First-principles data

crystal & symmetry & method & density [g/cm³] & energy above competing phases [meV/atom] & states at Fermi level [per eV per atom] \\
\hline
Sc$_{3}$Al intermetallic & P6$_{3}$/mmc, hexagonal & DFT (PBEsol) & 3.20 & -11 & 1.49 \\